Simulation summary

[r2SCAN+rVV10] rhombohedral CsPt3Ga4 (0001) (No. 166): work function = 1.57 eV
[HSE06] Ga7RhTi8O28 (P1): density = 4.21 g/cm³
[r2SCAN] Li2PrNdTe4 (P2/m): shear modulus = 18 GPa, Young's modulus = 46 GPa
[r2SCAN] tetragonal Ba4Pm2Cu5TaO14 (No. 127): density = 7.08 g/cm³, energy above competing phases = -4 meV/atom, states at Fermi level = 0.09 per eV per atom
[r2SCAN] hexagonal Sr5(AsO4)3Cl (No. 176): density = 4.49 g/cm³, energy above competing phases = -14 meV/atom, cohesive energy = 5.09 eV/atom
[PBEsol] orthorhombic Cd2Nb2O7 (cadmium pyroniobate) (No. 46): computed band gap = 2.01 eV
[r2SCAN+rVV10] trigonal AgSO3 (silver dithionate) (No. 150): volume = 14.4 Å³ per atom
[r2SCAN] trigonal AgScZr2Te6 (No. 162): computed band gap = 0.00 eV